Computed values

tetragonal GeHfO4 (space group P4/nbm) by PBE (remark: doubtful) → electron effective mass 0.64 electron masses
orthorhombic As2O5 (space group Fdd2), -1.2% biaxial strain parallel to (100) by PBEsol → electron effective mass 0.45 electron masses